| Formula | System | Theory | Remark | Result |
|---|---|---|---|---|
| bare rutile SnO2(110) | ordered monolayer of the thiol C6H6S (R-SH → RS* + H*, R = phenyl, H* on a surface anion) | optB88-vdW on rev-vdW-DF2 geometries | not checked against measurements; sensitive to the slab's thickness; a small difference, which magnifies errors | ΔE_rxn per additional molecule for a coverage change from 2.33 to 3.11 nm⁻² (exothermic if negative) -1.4 eV; ΔE_rxn per additional molecule for a coverage change from 3.11 to 4.66 nm⁻² (exothermic if negative) -0.7 eV |
| clean diamond(100)-(2×1) surface with symmetric dimers | surface C atom (bonded to 3 C, and to C of the adsorbate; 0.1 Å above the adsorbate-free surface's top heavy atom) beside reacted Hf(NMe2)4 (split into C8H23HfN4 (on C) and H (on C)), θ = 0.99 nm⁻² | PBEsol ΔSCF on r²SCAN+rVV10 geometries | its lab check passed, but had no case like this; other products may be lower | C 1s core-level binding energy (CLBE, from the surface's pre-adsorption vacuum level, aligned to one measured peak) 290.84 eV; E_B(C 1s) − E_B(substrate C 1s) -0.22 eV |
| the reaction MoH2Cp2* → MoH2(cyclo[CCHCHCHCH])(Cp)* + H* on Si-terminated tetragonal MoSi2(112) precovered with 19.4 Mo per nm² | 1.65 nm² cell | rev-vdW-DF2 | - | length of the breaking C-H bond in the transition state 1.51 angstrom; modulus of the imaginary harmonic frequency of the transition structure on a rigid slab 1060 1/cm; total net Bader charge of the adsorbed species in the TS geometry -2.06 e; zero-point vibrational energy correction to the forward reaction barrier -0.21 eV |
| the transition state of the gas-phase protolysis SiH(CH3)3 + CH3C(O)OH → SiH(CH3)2(OC(CH3)(O)) + CH4 | singlet path | ωB97X-D3(BJ) | - | r_Si–C (breaking bond) 2.13 angstrom; MBO of the breaking Si–C bond 0.67; r_H–O (breaking bond) 1.30 angstrom; MBO of the breaking H–O bond 0.41; forming Si–O bond length 2.03 angstrom; Mayer's bond order for the nascent silicon-oxygen bond 0.55 |